Computed values

We ran B3PW91 on Tl substituting for Hg (2-fold site) in Hg$_3$PI$_3$ in Pm, no. 6 (1/12 substitution) and found that its theoretical HOMO-LUMO gap is 1.061 eV, its M$_{tot}$ per cell is 1 μB and its maximum site-projected spin moment is 0.222 μB.